First-principles data

Q: What does PET-OMat-S (machine-learned potential) give for PtNiAg2Al6 (space group Amm2)?
A: The energy of formation is -0.28 eV/atom.

Q: What does mBEEF give for TiMoSi2C4 (space group P3m1)?
A: The energy of formation is 0.07 eV/atom.

Task: estimate the r²SCAN-L result for Al3Y3AgCuZn (space group P-6) (remark: doubtful: it includes the strain energy of another functional's geometry).
Answer: energy of formation -0.48 eV/atom

Task: estimate the rMS-RPBEl result for NaAu3GeTe4 (space group P-43m).
Answer: energy of formation -0.05 eV/atom

Q: What does GAM give for Fe14AlSn (space group Cmmm) (remark: doubtful: it includes the strain energy of another functional's geometry)?
A: The energy of formation is 0.04 eV/atom.

Task: estimate the TM result for C30H20OS (space group P-1) (remark: doubtful: it includes the strain energy of another functional's geometry).
Answer: energy of formation -0.02 eV/atom

Q: What does BLYP give for Hf4WN4 (space group I4/m) (remark: doubtful: it includes the strain energy of another functional's geometry)?
A: The energy of formation is -1.46 eV/atom.

Q: What does WC give for AuInSe2 (space group I-42d) (remark: doubtful: it includes the strain energy of another functional's geometry)?
A: The energy of formation is -0.25 eV/atom.

Q: What does LAK give for Ru3Co2Al5 (space group R-3m)?
A: The energy of formation is -0.64 eV/atom.

Task: estimate the HSE06 result for ZrPtGe2 (space group P4/nmm) (remark: doubtful: it includes the strain energy of another functional's geometry).
Answer: energy of formation -0.73 eV/atom

Task: estimate the WC result for MgV2ZrO6 (space group R3) (spins ferromagnetic).
Answer: energy of formation -2.70 eV/atom

Task: estimate the LDA result for Sr4Ni3PdIn4 (space group Pm) (remark: doubtful: it includes the strain energy of another functional's geometry).
Answer: energy of formation -0.31 eV/atom

Q: What does r2SCAN give for Sr2HfMoO6 (space group Fm-3m) (remark: doubtful: a missing or small moment may come from starting with too little spin, or none)?
A: The energy of formation is -3.13 eV/atom.

Task: estimate the AM05 result for WFeCo4Al2 (space group R-3m) (remark: doubtful: it includes the strain energy of another functional's geometry).
Answer: energy of formation -0.27 eV/atom

Q: What does PBEsol give for In2Al4N3P3 (space group Cm)?
A: The energy of formation is -0.55 eV/atom.

Q: What does r2SCAN give for ZrInAl2 (space group P4/mmm)?
A: The energy of formation is -0.37 eV/atom.